First-principles data

thermal ALD of TiSi on Si-terminated TiSi(210) (axes b < c < a) from TiCl4, then SiHCl3, then H2 (doses: 10 Pa for 2 s then 100 Pa for 10 s then 100 Pa for 10 s, with 5 s purges) was studied in a mean-field microkinetic model on optB88-vdW//rev-vdW-DF2 (worse than guessing on published processes) (remark: this model missed its lab check; etching; that may be false, as this functional puts deposition too far uphill; the amount may depend on the film's assumed reach), where its net Si growth per cycle (400 °C) equals -3.9 atoms/nm² and its net Ti growth per cycle (400 °C) equals -3.9 atoms/nm².

Within optB88-vdW//rev-vdW-DF2, the reaction CCHCHCC* → CHCHC* + C2* on Al/Sc-terminated Al3Sc(111) (remark: not checked against measurements; the surface itself rearranges) is found to have a reaction energy (each species adsorbed separately) of -0.18 eV.

Within r2SCAN with a full core hole, an O atom (neighbours Ga at 1.90 Å (which has 4 O), Zn at 1.99 Å (4 O), Zn at 2.05 Å (5 O), Zn at 2.21 Å (4 O)) in amorphous In-Ga-Zn-O (In:Ga:Zn = 1:3:6) (melt-quench model no. 3, without defects, 1 eV smearing, energy calibration from the experimental ZnO peak position) (remark: not checked against measurements; a learned potential made the glass) is found to have a peak cross-section of the O K-edge absorption (1st of 3 peaks) of 1.42 Mb, a peak cross-section of the O K-edge absorption (2nd of 3 peaks) of 0.64 Mb and a peak cross-section of the O K-edge absorption (3rd of 3 peaks) of 0.52 Mb.

An F atom (in F4S, which has no bond to the surface; bonded to S; F-S 1.56 Å; one of 2 alike) of reacted SF6 (split into F4S (with no bond to the surface) and 2 × F (on Si)) on silicon (100) surface in the 2×1 reconstruction with one hydrogen atom bonded to each dimer atom (adsorbed at an areal density of 0.85/nm²) was studied in r2SCAN on r2SCAN+rVV10 geometries (remark: other products may be lower), where its Bader charge of F (ground state) equals -0.67 e.

Within LAK on r2SCAN geometries, an O atom (bonded to 2 Ga and 1 Zn; 3.53 Å from the defect) at interstitial H (charge +1; as a hydroxyl; nearest metals Ga at 2.5 Å, Zn at 2.6 Å, Zn at 2.6 Å, Zn at 2.7 Å and Zn at 2.7 Å) in amorphous In-Ga-Zn-O (In:Ga:Zn = 1:3:2) (remark: such values missed their lab check; a learned potential made the glass) is found to have a quadrupole coupling C_Q of ¹⁷O of 4.52 MHz.

Co(PF3)_ads → Co_ads + PF3_ads on cobalt (0001) was studied in RPBE//rev-vdW-DF2 (remark: a bond is so stretched that an adsorbate may be little more than its pieces; a ligand is bound by another atom than usual; no saddle, as the path falls straight to the products; the top lies below the separated reactants or products), where its energy of the proposed path's top above the adsorbed reactant equals -0.08 eV.

A Cl atom (in BCl2; bonded to B) of reacted BCl3 (split into BCl2 (on Mo and O) and Cl (on Mo)) on Mo(110)-(2×1)-O (θ = 1/2, 3-fold hollow sites) (adsorbed at an areal density of 0.89/nm²) was studied in PBEsol ΔSCF on r2SCAN+rVV10 geometries (remark: not checked against measurements; other products may be lower), where its core-level Cl 2p3/2 binding-energy shift (relative to Cl bonded to B in gaseous BCl3, after adding the adsorbate-free surface's work function) equals -1.46 eV.

An O atom (neighbours Zn at 1.87 Å (which has 4 O), Zn at 1.87 Å (3 O), In at 2.05 Å (5 O); 2.54 Å from the defect) at an O vacancy (charge +2; the missing O was bonded to 1 In, 1 Ga and 1 Zn; nearest metals In at 2.1 Å, Zn at 2.2 Å, Ga at 2.4 Å, Zn at 2.9 Å and Zn at 3.0 Å) in InGaZnO4 in the amorphous state (broadened by 1 eV, energy scale aligned to the experimental peak of ZnO) was studied in r2SCAN with a full core hole (remark: such values missed their lab check; a learned potential made the glass), where its onset of the O K-edge absorption (where the cross-section reaches 0.25 Mb) equals 531.56 eV, its centroid of the O K-edge absorption (over 528 to 548 eV) equals 538.75 eV, its peak energy of the O K-edge absorption (1st of 3 peaks) equals 535.5 eV, its peak energy of the O K-edge absorption (2nd of 3 peaks) equals 539.8 eV and its peak energy of the O K-edge absorption (3rd of 3 peaks) equals 542.8 eV.

Within CCSD(T)//ωB97X-D3(BJ), the gas-phase dipolar dissociation e⁻ + MoCl4(NH2) → MoCl4⁻ + NH2⁺ + e⁻ (remark: not checked against measurements; a large triples correction) is found to have a thermochemical threshold energy at 0 K of 10.54 eV.

Within r2SCAN+rVV10, the reaction Zr-O + HCl → Zr-Cl + H-O of one molecule with one Zr-O bond in ZrO2 in the amorphous state (in the final state, for one site chosen for a low-lying TS (bond length 2 Å, attacked Zr neighbors: 6 O, leaving O neighbors: 2 Zr, Zr–O–Zr angle: 146°)) (remark: a learned potential made the glass; other bonds change too; the molecule falls apart with next to no barrier; the attacked bond doesn't fully break) is found to have a distance from the attacked Zr to the leaving O of 2.38 Å, a distance from the attacked Zr to the molecule's Cl of 2.66 Å, a distance from the molecule's Cl to the transferred H of 2.49 Å and a distance from the leaving O to the transferred H of 0.99 Å.

Within PBEsol at r2SCAN's lattice, Si on Al's site next to Sr on La's site in rhombohedral LaAlO3 (R-3c) (charge 0, C1 symmetry) is found to have a mean distance from Si to 6 O neighbours (for the defect's Si) of 1.819 Å.

Within DD-RSH-CAM, Pd on Ge's site in zinc-blende GeSi (F-43m) (remark: a further charge may be stable; a charge may not be stable) is found to have a lowest stable charge of -2 e.

Within r2SCAN, hcp-Ru STGB (10-12)[1-210] with F solute (one solute per 0.69 nm² of GB, occupying the most loosely packed Ru site) (remark: this method missed its lab check) is found to have a segregation energy from a substitutional site in bulk Ru (negative if bound) of -0.80 eV.

the elementary step CH3CH(CH2)CH3* + * → CH3C(CH2)CH3* + H* on θ-CuAl2(001) with Al termination was studied in harmonic transition-state theory on rev-vdW-DF2 (remark: this method missed its lab check on barriers), where its log10 of the forward rate constant in s⁻¹ (200 °C) equals 4.7, its log10 of the forward rate constant in s⁻¹ (300 °C) equals 6.2, its log10 of the forward rate constant in s⁻¹ (400 °C) equals 7.2 and its log10 of the backward rate constant in s⁻¹ (300 °C, per site at unit coverages) equals 7.7.

Within r2SCAN+rVV10, zinc blende GaN with Mg on 4.17% of the cation sites and Hf on 4.17% of the cation sites (stress-free, one quasi-random Ga44Mg2Hf2N48 cell) is found to have a mean Bader charge of Ga of 1.65 e, a mean Bader charge of Hf of 2.32 e, a mean Bader charge of Mg of 1.69 e and a mean Bader charge of N of -1.68 e.

Within RPBE on rescaled r2SCAN geometries, a freestanding nanowire (growth direction [100], diameter 0.46 nm) of Ta (Im-3m) (3 atoms per unit cell) (remark: this method missed its lab check on elements' work functions) is found to have a work function of 3.53 eV.

Within DD-r2SCAN, Tc on Hf's site in monoclinic HfO2 (P21/c) (net spin 2 μB at charge +1 and 3 μB at charge 0) (remark: such values missed their lab check) is found to have an emission width at 0 K (electron capture at charge +1) of 0.61 eV.

Within HISS, a peroxo defect of charge +2 arising from hole self-trapping in noncrystalline In-Ga oxide (In:Ga molar ratio 1:2) (Fermi level at the conduction band minimum, against the perfect film) (remark: a learned potential made the glass; not checked against measurements, and a related check on crystals missed) is found to have a standard deviation over sites at the top of the valence band of the formation energy (charge +2) of 0.40 eV.

Within PBE0-D3(BJ)/SMD//B3LYP-D4 with no outer waters, the aqueous-phase conversion of [TiO(OH)4]²⁻ to [TiO(C6H4O2)(OH)2]²⁻ with uptake of one C6H6O2 and release of 2 H2O (ligand, in any protonation state: catecholate) (remark: not checked against measurements, and ωB97M-V/SMD's mean absolute error on binding constants is 8.1 log units) is found to have a log10 of the equilibrium constant at 25 °C of 13.4.

Y replacing Si in beta-N4Si3 (P63/m) (charge 0, spin 1/2, about Cs symmetry, nucleus: Si with 4 N at 1.71 to 1.75 Å, 1.73 Å from the atom with the most spin) was studied in HSE06 (remark: the isotropic part lacks core polarization), where its principal ²⁹Si hyperfine value (smallest in size) equals 25.8 MHz, its principal ²⁹Si hyperfine value (middle in size) equals 26.6 MHz and its principal ²⁹Si hyperfine value (largest in size) equals 26.6 MHz.

the gas-phase oxygen transfer Ru(PhEt) + N2O → RuO(PhEt) + N2 (PhEt: ethylbenzene) was studied in PBE0-D3(BJ)//ωB97X-D3(BJ) (ωB97X-V for some structures) (remark: the same calculation in ωB97M-V missed its lab check on transition metals' reaction enthalpies), where its reaction enthalpy at 298 K equals -300.4 kJ/mol.

Within ωB97M-V//ωB97X-D3(BJ), the gas-phase reaction W(PF3)3⁻ → W(PF3)2 + PF3⁻ (remark: not checked against measurements) is found to have a dissociation energy at 0 K of 5.29 eV.

a w-AlN(0001) capacitor (V(110) electrodes, shorted, V = 0) (8 cation planes thick, bcc V strained to fit the film, abrupt single-domain model, at the interface that the polarization points toward) was studied in r2SCAN+rVV10 (remark: not checked against measurements), where its areal density of contacts from the film's Al to the electrode's V equals 31.5 per nm², its shortest length of contacts from the film's Al to the electrode's V equals 2.77 Å and its mean length of contacts from the film's Al to the electrode's V equals 2.99 Å.

one Fe atom on free-standing monolayer 1T-PtSe2 with two Se vacancies, one in each face and as close as they can be (at the transition state for passing through) was studied in r2SCAN+rVV10 (remark: the spin state depends on the k-mesh), where its Hirshfeld moment of Fe equals 3.40 μB and its net spin moment equals 4 μB.